Simulation summary

| compound | case | method | remark | adsorbate-induced vacuum level shift relative to the adsorbate-free surface [eV] |
|---|---|---|---|---|
| OH-terminated amorphous SiO2 (4.1 OH nm⁻²) | intact adsorbed SiH2(NHtBu)2, coverage 0.69 per nm² | r²SCAN on r²SCAN+rVV10 geometries | one small patch, and a learned potential made the glass; the surface is metastable, as it has a lower form | -0.14 |